First-principles data

A gain peak (mostly the symmetric Si-H stretch of SiH3 bonded to Ge) in the infrared difference spectrum (after less before, reacting groups only, field normal to the surface, 20 cm-1 line width) of the step SiH3CH3(g) → SiH3* + CH3* (at the two atoms of one dimer (bare Ge and bare Ge)) on otherwise H-terminated Si(001)-2×1 (simulation cell of 2.4 nm²) was studied in r2SCAN+rVV10 (remark: the product may have lower forms), where its harmonic wavenumber equals 2199 cm-1. Within HSE06 at r2SCAN's lattice, Ga replacing Si complexed with C replacing Si in low quartz (SiO2) (charge 0, C1 symmetry, local vibrational mode: the highest of 2, mainly a stretch of O-C) (remark: its lab check passed, but had no case like this) is found to have a harmonic wavenumber of 1688 cm-1.